Computed values

Q: What does PET-OMat-S (machine-learned potential) give for Sc5SiTe4 (I4/m)?
A: The B0 is 59 GPa.